Computed values

Crystal & Symmetry & Theory & Result \\
\hline
KFeCrF6 & C2/c & hybrid DFT (HSE06) & calculated direct gap E_g^dir 4.22 eV \\
Cl6 K1 W1 & C2/c & r2SCAN+U+rVV10 & electron effective mass for density of states calculations 3.3 mₑ; effective conduction band density of states (300 K) 1.5e+20 cm^-3; energy offset of the next same-spin conduction band 0.12 eV; hole eff. mass 15 mₑ; valence-band density-of-states effective mass 13 mₑ; effective DOS N_v (T = 300 K) 1.2e+21 cm^-3 \\
Fr5H3Br2 & C2/m & r2SCAN+rVV10 & formation enthalpy -0.90 eV atom⁻¹ \\
BaCa2RuO5 & Immm & DFT (r2SCAN) & Fermi-level DOS projected onto Ba 5d orbitals (per eV per Ba atom) 0.021; Fermi-level DOS projected onto Ca 3d orbitals (per eV per Ca atom) 0.014; Fermi-level DOS projected onto Ru 4d orbitals (per eV per Ru atom) 0.57; Fermi-level DOS projected onto O 2p orbitals (per eV per O atom) 0.048 \\
HfCoNiGa & F-43m & DFT (r2SCAN) & imaginary part of the interband dielectric function at 0.5 eV 8.0; imaginary part of the interband dielectric function at 0.75 eV 7.3; imaginary part of the interband dielectric function at 1 eV 12; imaginary part of the interband dielectric function at 1.25 eV 15; imaginary part of the interband dielectric function at 1.5 eV 16; imaginary part of the interband dielectric function at 2 eV 32 \\
Ag1 Pd2 Se1 & Cmcm & DFT (r2SCAN) & average Bader volume of Pd 16.7 Å^3; average Bader volume of Ag 16.8 Å^3; average Bader volume of Se 18.6 Å^3 \\
Au1 Cu2 Y3 & P-3m1 & DFT (r2SCAN) & Fermi-level DOS projected onto Y 4d orbitals (per eV per Y atom) 0.63; Fermi-level DOS projected onto Cu 3d orbitals (per eV per Cu atom) 0.081; Fermi-level DOS projected onto Au 5d orbitals (per eV per Au atom) 0.075 \\
Pb2Cu3O2(NO3)2(SeO3)2 & Cmc21 & r2SCAN+rVV10 & Cu spin moment magnitude (with SOC) 0.65 Bohr magnetons; net spin magnetisation including spin-orbit coupling 2.99 μB per formula unit \\